Computed values

When an O atom (bonded to 2 In and 1 Ga; 2.30 Å from the defect) at interstitial H (charge -1; as H on metal; nearest metals Ga at 1.7 Å, In at 1.9 Å, Ga at 3.0 Å, In at 3.2 Å and In at 3.4 Å) in amorphous In-Ga oxide (In:Ga = 2:1) is calculated with HSE06 on r2SCAN geometries (remark: such values missed their lab check; a learned potential made the glass; the structure isn't a minimum in HSE06; usually not the lowest form at this charge), the ¹⁷O QCC (C_Q) is 6.43 MHz.
We ran HSE06 on S on C's site next to S on C's site in 4H-SiC (space group P63mc) (4H polytype, charge +1, spin 1/2, on the hexagonal site of C and the quasi-cubic site of C, about Cs symmetry, nucleus: Si with 4 C at 1.88 to 1.89 Å, 2.71 Å from the atom with the most spin) (remark: the isotropic part lacks core polarization) and found that its ²⁹Si Fermi contact term is 6.37 MHz and its ²⁹Si anisotropic hyperfine parameter b (with A∥ = a + 2b) is -1.64 MHz.
When gaseous NiI (name: nickel monoiodide) is calculated with binary-encounter-Bethe (BEB) theory on G0W0 levels//ωB97X-D3(BJ) (remark: not checked against measurements), the ionization rate constant Kiz for Maxwellian electrons at Te = 2 eV is 5.5e-16 m³/s, the ionization rate constant Kiz for Maxwellian electrons at Te = 3 eV is 3.4e-15 m³/s, the ionization rate constant Kiz for Maxwellian electrons at Te = 5 eV is 1.7e-14 m³/s and the ionization rate constant Kiz for Maxwellian electrons at Te = 10 eV is 7.2e-14 m³/s.
We ran HSE06 on Cl on O's site next to Sr on Zr's site in monoclinic ZrO2 (space group P21/c) (charge -2, spin 1/2, on the O site with 3 Zr at a mean 2.09 Å, about C1 symmetry, nucleus: O with 4 Zr at 2.13 to 2.23 Å, 2.15 Å from the atom with the most spin) and found that its isotropic hyperfine interaction with the oxygen-17 nucleus is 0.08 MHz, its axial component of the ¹⁷O hyperfine tensor, (A∥ − A_iso)/2 is -2.97 MHz, its ¹⁷O quadrupole coupling constant is -1.05 MHz, its asymmetry of the EFG tensor is 0.77, its net spin within the atom's Voronoi cell is 0.040 electrons and its Np↑ − Np↓ in the atom's PAW sphere is 0.003 electrons.
We ran r2SCAN on a Zn atom (neighbours O at 1.93, 2.07 and 2.17 Å; H at 1.59 Å; nearest metal Ga at 2.72 Å; 1.59 Å from the defect) at an O vacancy with one H 2.3 Å away (charge 0; as H on metal; the missing O was bonded to 1 Ga and 2 Zn; the metals nearest to the vacant site are Ga at 1.7 Å, Zn at 1.8 Å, Zn at 2.2 Å, Zn at 2.6 Å and Ga at 3.2 Å) in a-InGaZnO (In:Ga:Zn = 1:3:6) (remark: a learned potential made the glass; this form is never the stable one in HSE06) and found that its s-projected atomic spin population (PAW sphere) is -0.006 electrons, its np↑ − np↓ within the atomic PAW sphere is 0.017 electrons and its d spin density integrated over the atom's PAW sphere is 0.030 electrons.
When a B-on-Te substitution in BiSbTe3 (space group P2/m) (ordered alloy, site 2n, 1 × Sb + 2 × Bi at ⟨d⟩ = 3.04 Å) is calculated with r2SCAN+rVV10 with HSE06 band edges (remark: an unsure finite-size correction; spin-orbit coupling matters here, and is left out; a charge may not be stable; this method missed its lab check), the (-/3-) charge transition level above the VBM is 0.45 eV and the (-/3-) charge transition level below the CBM is 0.16 eV.
When a Fe interstitial defect in zinc telluride (space group F-43m) is calculated with r2SCAN+rVV10 (remark: a lower state may be missing; the guest may have taken a host atom's site), the number of unpaired electrons per defect of charge 0 is 2, the number of unpaired electrons per defect of charge -1 is 3, the μ_Fe in the PAW sphere at defect charge state q = 0 is 2.35 Bohr magnetons and the μ_Fe in the PAW sphere at defect charge state q = -1 is 2.60 Bohr magnetons.
When zinc cluster (n = 2) on a bare ZrN(100) substrate (adsorption only, no surface reaction) is calculated with PBEsol (remark: the same calculation in r2SCAN+rVV10 missed its lab check; the program warned about an electronic state; the heaped form may be barely stable, or a saddle), the total energy difference, heaped or upright configuration minus flat-lying configuration is 0.99 eV.
We ran rev-vdW-DF2 on MoBr4(ad) + Si(ad) → MoBr3(ad) + SiBr(ad) on hexagonal MoSi2(10-11) terminated with silicon (remark: a much lower path may exist; further bonds break past the saddle) and found that its length of the breaking Mo-Br bond in the transition state is 2.77 Å, its Br-Si separation at the saddle point for the nascent bond is 2.71 Å, its ν_imag of the transition state (magnitude, slab frozen) is 40 cm^-1, its net Bader charge of the adsorbate at the transition state is -0.86 e and its zero-point vibrational energy correction to the forward reaction barrier is -0.02 eV.
When a surface Co atom (bonded to 9 Co, and to O of the adsorbate; 0.1 Å above the adsorbate-free surface's top heavy atom; one of 2 alike) beside the adsorbed product of the step OMe* → O* + CH3* (earlier: OMe is adsorbed alone) on clean Co(0001) (θ = 1.19 nm⁻²) is calculated with PBEsol ΔSCF on r2SCAN+rVV10 geometries (remark: the product may have lower forms; about the mean of a spin-split line), the binding energy offset of the cobalt 2p3/2 photoemission peak from the substrate's own peak is 0.04 eV.
When an O atom (neighbours Ga at 1.86 Å (which has 4 O), In at 2.09 Å (5 O), In at 2.22 Å (5 O); 2.57 Å from the defect) at an O vacancy (charge 0; the missing O was bonded to 3 In and 1 Ga; nearest metals Ga at 1.6 Å, In at 2.0 Å, In at 2.3 Å, In at 2.7 Å and Ga at 3.4 Å) in amorphous In-Ga-O with In:Ga = 3:1 is calculated with HSE06 on r2SCAN geometries (remark: such values missed their lab check; a learned potential made the glass; it may ionize in a larger cell), the ¹⁷O QCC (C_Q) is 5.43 MHz and the asymmetry ηQ of the quadrupole coupling tensor is 0.45.
We ran PBEsol on HSE06 geometries on Cl on O's site next to Cl on O's site in alpha-Al2O3 (space group R-3c) (charge +1, spin 1/2, about C1 symmetry, nucleus: O with 4 Al at 1.84 to 1.97 Å, 2.63 Å from the atom with the most spin) (remark: this charge is never the stable one) and found that its isotropic hyperfine interaction with the oxygen-17 nucleus is -122 MHz, its axial component of the ¹⁷O hyperfine tensor, (A∥ − A_iso)/2 is -10.3 MHz, its ¹⁷O quadrupole coupling constant is 1.72 MHz and its net spin within the atom's Voronoi cell is 0.090 electrons.
When tetragonal (P42/nmc) Hf0.5Zr0.5O2 with Li on 6.25% of the cation sites and compensating vacancies on 4.69% of the O sites (stress-free, one quasi-random Hf15Zr15Li2O61 cell) is calculated with r2SCAN (remark: not checked against measurements; the tetragonal cell is distorted, and is tetragonal only on average; the cell is held, and may deform if free; nearer to cubic than to tetragonal), the mean electronic dielectric constant is 4.70.
We ran PBEsol on HSE06 geometries on a Zr-on-La substitution paired with an O interstitial in A-lanthanum(III) oxide (charge +2, spin 1/2, about C1 symmetry, nucleus: O with 4 La at 2.36 to 2.45 Å, 3.78 Å from the atom with the most spin) and found that its isotropic hyperfine interaction with the oxygen-17 nucleus is -3.00 MHz, its axial component of the ¹⁷O hyperfine tensor, (A∥ − A_iso)/2 is -5.02 MHz, its ¹⁷O quadrupole coupling constant is -0.60 MHz and its net spin within the atom's Voronoi cell is 0.032 electrons.
When the etch step (*O)SiF3 + HF(g) + NH3(g) → *OH + NH3(g) + SiF4(g) (HF breaking the last Si-O back bond, with NH3 as the proton's relay; once the site has reacted with 2 HF) on α-cristobalite SiO2(101) with 4.9 NH2 per nm² (1.63 nm² cell) is calculated with RPBE//r2SCAN+rVV10 (remark: r2SCAN+rVV10 missed its lab check on barriers; a better way to the gas may need less; the surface is metastable, as it has a lower form), the effective activation energy Ea,eff (largest rise from any state to any subsequent state, desorption included) is 0.72 eV.
We ran HSE06 on a Zr-on-Ga substitution paired with an O interstitial in monoclinic gallia (charge 0, spin 1/2, on the Ga site with 6 O at a mean 2.00 Å, about C1 symmetry, nucleus: Ga with 4 O at 1.83 to 1.89 Å, 2.38 Å from the atom with the most spin) (remark: this charge is never the stable one) and found that its ⁶⁹Ga quadrupole coupling constant is 27.3 MHz, its asymmetry of the EFG tensor is 0.30, its net spin within the atom's Voronoi cell is -0.006 electrons, its s-projected spin magnetization within the atom's PAW sphere is -0.002 electrons and its Np↑ − Np↓ in the atom's PAW sphere is -0.004 electrons.